First-principles data

Compound; Space group; Theory; Result; observed
monoclinic PbSi7; Pm, No. 6; DFT (r2SCAN); "Voigt–Reuss–Hill shear modulus 52.39 GPa; Hill-averaged Young's modulus 129.5 GPa; isotropic Poisson ratio (VRH) 0.235; longitudinal wave velocity of the polycrystalline aggregate 6.321 km/s; aggregate shear-wave velocity VS 3.718 km/s; Debye temperature from elastic wave velocities 437.1 K"; -
rutile germanium dioxide; -; r²SCAN+D3(BJ)-ATM; "Voigt–Reuss–Hill shear modulus 149.9 GPa; Hill-averaged Young's modulus 376.5 GPa; elastic constant C11 333.4 GPa; elastic constant C12 192.7 GPa; elastic constant C13 181.5 GPa"; shear modulus = 150 GPa (tetragonal, isotropic average), Young's modulus = 378 GPa (tetragonal, isotropic average), C11 = 337.2 GPa (rutile structure, 298 K), C12 = 188.2 GPa (rutile structure, 298 K), C13 = 187.4 GPa (rutile structure, 298 K)
SbInSe2Te; R3m; PET-OMAD-S+D3(BJ) (machine-learned potential); "Voigt–Reuss–Hill shear modulus 16.89 GPa; Hill-averaged Young's modulus 45.55 GPa; elastic constant C11 78.95 GPa; elastic constant C12 38.39 GPa; elastic constant C13 40.96 GPa; elastic constant C33 58.17 GPa"; -
cubic CaB6 (calcium hexaboride); Pm-3m, No. 221; DFT (r2SCAN); "Voigt–Reuss–Hill shear modulus 92.05 GPa; Hill-averaged Young's modulus 230.5 GPa; elastic constant C11 451.6 GPa; elastic constant C12 6.43 GPa; elastic constant C44 46.05 GPa; isotropic Poisson ratio (VRH) 0.252"; Young's modulus = 451 GPa (CaB6 type)